First-principles data

| formula | symmetry | system | functional | result |
|---|---|---|---|---|
| beta-BiI | - | temperature: 600, bands: hse06, doping: 20 | Boltzmann transport with scattering in proportion to the density of states (r2SCAN's bands fitted to HSE06's, without spin-orbit coupling) | n-type Seebeck coefficient S (n = 10²⁰ cm⁻³, T = 600 K, scattering rate ∝ DOS) -47 μV K⁻¹; Seebeck coefficient α at 600 K for 10²⁰ cm⁻³ hole doping with relaxation time τ ∝ 1/DOS 150 μV K⁻¹ |
| Ac3RhIr2Sn3 | P-62m | - | the learned potential PET-MAD, at its own relaxed structure and not DFT's | mean atomic volume of the MLFF-optimized structure 24.51 Å³/atom; E_f (MLIP energies, MLIP-relaxed geometries) -0.739 eV per atom; machine-learned force field energy above the hull of competing phases at MLFF-optimised geometries 2 meV per atom |